a-SiO2-coated a-InGaZnO4, O atom (bonded to 1 H at 0.99 Å and 2 In at 2.03 to 2.08 Å; bonded to the added H; 1.2 Å into the amorphous InGaZnO4 from the interface) at an O vacancy with added H (charge +3; 1.8 Å into the amorphous InGaZnO4 from the interface) in a stack
functional: HSE06 ΔSCF
remark: atoms' shifts narrowly missed their lab check; one small model of the interface; includes a wider rearrangement of the stack; atoms move off their sites; the passivant doesn't stay bonded at the defect
O 1s binding energy shift relative to the average inside the defect-free amorphous InGaZnO4: 2.92 eV

2H-molybdenum(IV) telluride, Cl_Te
functional: hybrid DFT (HSE06)
remark: a less sure level; a lower state may be missing; this method missed its lab check on levels
free-to-bound emission linewidth at 300 K (hole capture in charge state 0): 0.29 eV

W solute atom at the [001] symmetric tilt Σ5 (210) grain boundary in face-centred cubic Ir, A = 0.83 nm² per solute
functional: DFT (r2SCAN)
remark: not checked against measurements; the fracture surfaces are metastable
free-surface segregation energy, ΔE_seg^FS, relative to substitutional solute in bulk Ir, for the lowest-energy site on either fracture surface (negative = segregation favored): -0.23 eV

CHCHCHCHCHO(ads) → CHCHCCHCHO(ads) + H(ads) on the Ru(0001) surface
functional: rev-vdW-DF2
carbon-hydrogen distance in the activated complex (bond being broken): 1.54 Å
imaginary frequency of the transition state (magnitude, rigid slab): 815 cm^-1
net Bader charge of the adsorbate at the transition state: -1.16 e
ΔZPE‡ (forward): -0.18 eV

an O vacancy with added 2 H near the interface of amorphous Al2O3 on amorphous InGaZnO4, 0.4 Å into the amorphous Al2O3 from interface 2
functional: hybrid DFT (HSE06)
remark: one site in one model; one charge is only metastable; this method missed its lab check
thermodynamic charge-state transition energy (+2/+1) measured from the valence band top of amorphous InGaZnO4: 5.34 eV
thermodynamic charge-state transition energy (+2/0) measured from the valence band top of amorphous InGaZnO4: 3.71 eV

Cu2O(100) with 5.6 bridging OH per nm² (a model of copper's native oxide) versus amorphous SiO2 with 4.1 OH per nm², initial uptake of (2,4-dimethylpentadienyl)(ethylcyclopentadienyl)ruthenium with no inhibitor, precursor at 10 Pa
functional: transition-state theory on r2SCAN+rVV10 (no better than guessing on published processes)
remark: this method missed its lab check on sticking probabilities; first steps on ideal surfaces, not a film's selectivity; one patch of a glass that a learned potential made; the slab has a lower form; this approach missed its lab check on selectivity; uptake on SiO2 is rough; uptake on oxidised Cu may be too low
lg of the uptake rate on surface-oxidised Cu relative to that on SiO2, at 250 °C: 0.7
lg of the uptake rate on surface-oxidised Cu relative to that on SiO2, at 350 °C: -0.5

(10-10) 180° domain wall in wurtzite Zn0.833Cd0.167O, IDB* boundary (zigzag), random-alloy model with 216 sites, one configuration only
functional: PBEsol on r2SCAN+rVV10 geometries
remark: not checked against measurements
DW energy: 144 mJ/m²
mean barrier for uniform one-step translation of the domain wall without kinks or nuclei: 227 mJ/m²

the aqueous cleavage of the Si-Ge bond of SiH2(OH)-Ge(GeH3)3 (a cluster model of SiGe) by water, 3 further explicit waters, in pure water, direct path with no adduct
functional: LC-ωPBE-D3(BJ)/SMD//B3LYP-D4
remark: this method missed its lab check; ωB97M-V's barriers for Ge and SiGe are far above those from measured etch rates
largest free energy barrier at 25 °C measured from the reactants or any preceding minimum: 87.7 kJ/mol
log10 of the per-bond transition state theory rate in s⁻¹ at 25 °C in pure H2O: -2.6

β-phase Si3N4(0001) functionalized with 6.0 NH2 nm⁻² and 6.0 NH nm⁻², recoil ejection of NH2 from the surface, entire NH2 fragment knocked perpendicularly away from the surface, initially held by 1 N–Si bond with its N atom 0.86 Å lower than the highest atom, lateral cell area 1.50 nm², 0 K
functional: DFT (r2SCAN)
N–Si bond length to the surface before the recoil: 1.73 Å
mean N-H bond length within the group (before the kick): 1.01 Å
summed Bader atomic charges of the moiety before the momentum kick: -0.77 e
q_Bader of the kicked N (before the kick): -1.65 e
mean Bader charge on the bonded Si neighbors before the kick: 3.08 e

PdSi (Pnma), jump of one host Si atom into a neighboring Si vacancy, 3.54 Å jump with fractional vector -0.5, 0, 0.36
functional: PBEsol + a wind-force scattering model
remark: the same calculation in r2SCAN missed its lab check; its sign is often wrong in transition metals
electron-wind parameter K = ρZ_wind for I ∥ jump vector, counted negative when the wind drives the atom along the electron flow: -92 micro-ohm cm

silicon adatom on the silicon-terminated (110) face of Pt2Si (I4/mmm), unreconstructed, termination with the lowest surface energy
functional: RPBE
remark: the same calculation in r2SCAN missed its lab check on pure metals' adatoms
migration energy barrier in the [-110] direction: 0.13 eV
activation energy Q for [-110] diffusion, formation plus migration, at exact stoichiometry and 300 °C: 1.71 eV
migration barrier across [-110]: 0.20 eV
activation energy for diffusion perpendicular to [-110] (formation + migration), stoichiometric crystal at 300 °C: 1.79 eV

IrI2 adsorbed on the Al/Ir termination of IrAl(110)
functional: r2SCAN+rVV10//rev-vdW-DF2
remark: the same calculation in rev-vdW-DF2 missed its lab check
reaction energy of formation from solid iridium, gaseous HI and gaseous H2: -2.84 eV

OH-terminated amorphous InGaZnO4 (6.9 OH nm⁻²), tricarbonyl(trimethylenemethane)ruthenium adsorbed, supercell area 1.16 nm², p_gas = 10 Pa
functional: transition-state theory on r2SCAN+rVV10
remark: not checked against measurements; one patch of a glass that a learned potential made; the slab has a lower form
log₁₀ of the equilibrium fractional surface coverage of the undissociated molecule at 250 °C, reactions excluded: -6.1

HfO2:Nd (6.25 cat%) in the monoclinic P21/c phase with compensating V_O on 1.56% of sites, +2% biaxial strain relative to the polar phase's (001) plane, lowest-energy orientation for this phase, one Hf30Nd2O63 SQS cell
functional: HSE06 on r2SCAN+rVV10 geometries
remark: not checked against measurements; 4f levels left out
computed E_gap (counting any defect levels): 5.0 eV

Σ5 (310)[001] symmetric tilt coincidence-site-lattice boundary in CsCl-type RuAl with Co occupying the Al site, Al-site substitution, d = 2.5 Å from the GB plane, GB area per solute 0.84 nm²
functional: DFT (r2SCAN)
remark: not checked against measurements
ΔE_seg from a substitutional site in bulk RuAl (negative = attractive): 0.32 eV

OH-terminated amorphous HfO2 (6.7 OH nm⁻²), (cyclopentadienyl)trimethoxohafnium adsorbed on a full inhibitor layer of bis(dimethylamino)dimethylsilane (bound by SiMe2(NMe2)2 + H* → SiC4H12N* + C2H7N; 1.7 per nm²), 1.19 nm² of surface per supercell
functional: transition-state theory on optB88-vdW//r2SCAN+rVV10
remark: not checked against measurements; one patch of a glass that a learned potential made; with estimated vibrations
Arrhenius E_des for intact molecular desorption at 250 °C: 0.91 eV
log10 of the molecular desorption rate constant in s⁻¹ at 150 °C: 7.5
log10 of the molecular desorption rate constant in s⁻¹ at 250 °C: 9.6
log10 of the molecular desorption rate constant in s⁻¹ at 350 °C: 11.0

H-decorated Σ3(112)/[1-10] STGB in fcc-Rh, interstitial solute, areal density 5.65 nm⁻²
functional: DFT (r2SCAN)
smallest distance between an hydrogen atom and any rhodium atom: 1.83 Å
q_Bader(H solute): -0.13 e
normal expansion relative to the clean grain boundary: 0.10 Å

SiBr2Cl(ads) on NbSi2(10-12) with Si termination
functional: rev-vdW-DF2
remark: some starts fell apart, so it may be short-lived
smallest bond length between Si of the adsorbate and Nb of the surface: 2.58 Å
smallest bond length between Br of the adsorbate and Nb of the surface: 2.97 Å
d_Cl–Si of the adsorbed species: 2.10 Å
longest Si-Br bond length in the adsorbate: 2.43 Å

amorphous indium gallium zinc oxide with an atomic ratio of In:Ga:Zn = 1:1:2, In atom (bonded to 6 O; to 5 O without the defect; 2.55 Å from the defect) at interstitial H (charge -1; as a hydroxyl; nearest metals Zn at 2.3 Å, Zn at 2.4 Å, In at 2.5 Å, Zn at 2.8 Å and Zn at 3.1 Å)
functional: DFT (r2SCAN)
remark: not checked against measurements; a learned potential made the glass; metals trap two of the electrons, and in HSE06 such forms are almost never as stable as charge +1; without the cell's charged background, about 0.2 eV higher per unit of positive charge; with the core hole its sign may differ
In 1s binding energy shift without final-state effects, relative to the In average in the defect-free film: -0.43 eV
initial-state In 1s core-level shift (CLS) from the same atom's binding energy in the pristine structure: -0.57 eV

nitrogen–thallium neutral-atom pair in isolation, most stable electronic state found within the spin-unrestricted approach
functional: scalar-relativistic r2SCAN
Nα − Nβ at R = 1.1 Å: 0.00
Nα − Nβ at R = 1.2 Å: 0.00
Nα − Nβ at R = 1.3 Å: 0.00
Nα − Nβ at R = 1.4 Å: 0.00
Nα − Nβ at R = 1.5 Å: 0.00
Nα − Nβ at R = 1.6 Å: 0.00

an isolated pair of neutral Xe and Bi atoms, lowest electronic state found, spin-unrestricted
functional: scalar-relativistic r2SCAN
⟨S²⟩ at 0.4 Å: 0.75
⟨S²⟩ at 0.45 Å: 0.75
⟨S²⟩ at 0.5 Å: 0.75
⟨S²⟩ at 0.6 Å: 0.76
⟨S²⟩ at 0.7 Å: 3.76
⟨S²⟩ at 0.8 Å: 1.50

Sn–O bond cleavage in Sn(OH)3-OSn(OH)3 (a cluster model of SnO2) by HCl in aqueous solution, 1 M pre-complexed etchant, +3 explicit H2O, new metal-ligand bond forms first
functional: PBE0-D3(BJ)/SMD//B3LYP-D4
remark: this method missed its lab check; includes the metal's uptake of water; the metal may hold too few waters; forms with a further bridge, which can be much lower, were left out
Gibbs free energy of the reactant complex relative to the separated reactants at 25 °C: -80.6 kJ/mol
relative Gibbs energy of TS1 (Sn-Cl bond forming and H transfer, 25 °C, separated reactants taken as zero): -53.8 kJ/mol
Gibbs free energy change from the separated reactants to the bond-intact intermediate bearing a new non-water ligand on the metal center at 25 °C: -112.4 kJ/mol
Gibbs free energy of TS2 (Sn–O bond cleavage) relative to the separated reactants at 25 °C: -70.1 kJ/mol
relative Gibbs energy of the post-reaction complex (25 °C, separated reactants as zero): -88.4 kJ/mol

amorphous In-Ga-Zn oxide (In:Ga:Zn = 2:1:3), O atom (bonded to 1 In, 2 Ga and 1 Zn; to 2 In, 1 Ga and 1 Zn without the defect; 3.31 Å from the defect) at interstitial H (charge -1; as a hydroxyl; nearest metals Zn at 2.4 Å, Ga at 2.5 Å, In at 2.7 Å, In at 2.7 Å and In at 2.7 Å)
functional: LAK on r2SCAN geometries
remark: such values missed their lab check; a learned potential made the glass; metals trap two of the electrons, and in HSE06 such forms are almost never as stable as charge +1; includes a lasting rearrangement of the glass
¹⁷O QCC (C_Q): 4.08 MHz

Li-Ti co-doped wurtzite AlN with 2.08% Li and 4.17% Ti on the cation sites, σ = 0, single SQS configuration, Al45Ti2LiN48
functional: hybrid DFT (HSE06)
√(C33^D/ρ): 10.68 km s⁻¹